Calculated properties

Compound, Symmetry, Theory, Density of states N(E) averaged over approximately EF ± 0.4 eV [states/eV per atom], Spin polarization near EF [%], Hill-averaged shear modulus GH [GPa], Young's modulus E in the Hill approximation [GPa], Largest local magnetic moment (spin contribution) [μ_B], νH
orthorhombic InFeCo₂, Immm, DFT-r2SCAN, 0.656, -48.29, 74.68, 194.5, 3.063, 0.302